Computed values

C on O's site near the interface of amorphous SiO2 on amorphous InGaZnO4 (model 2), 3.7 Å from interface 1 on the amorphous InGaZnO4 side by r2SCAN (remark: one site in one model; shallow levels aren't counted; includes a wider rearrangement of the stack) => stable charge q between the valence and conduction band edges of a-InGaZnO4 6 e
aluminum on the gallium site with added hydrogen near the interface of a-Al2O3 on a-InGaZnO4, 2.6 Å from interface 2 on the amorphous InGaZnO4 side by r2SCAN (remark: one site in one model; shallow levels aren't counted) => stable charge q between the valence and conduction band edges of a-InGaZnO4 1 e
Hf_Ga defect near the interface between amorphous HfO2 and the amorphous InGaZnO4 beneath it, 3.3 Å deep in the a-InGaZnO4 layer measured from interface 1, bonded to 4 O by r2SCAN (remark: one site in one model; shallow levels aren't counted) => stable charge q between the valence and conduction band edges of a-InGaZnO4 1 e